Calculated properties

According to r2SCAN, for the best-conducting or the mean polarisation, IrWO6 (P21/c) (remark: above a zero of ε1 at 0.46 eV that is too damped to count) has an energy of the lowest plasmon for the best-conducting or the mean polarisation of 1.56 eV.